First-principles data

[rev-vdW-DF2] intermetallic Sc4Pd2Al (R-3m), (0001) facet, 14.7 Å film: computed bandgap energy = 0.00 eV
[DFT-PBEsol] TiHfAsP (P-3m1), (11-20) facet, 9.0 Å film: computed bandgap energy = 0.00 eV
[HISS] La2AgF8 (lanthanum silver fluoride) (C2/m), (010) facet, 16.9 Å film: computed bandgap energy = 0.00 eV
[DFT (r2SCAN)] intermetallic PdCuSn (I4/mmm), (001) facet, 20.3 Å film: computed bandgap energy = 0.00 eV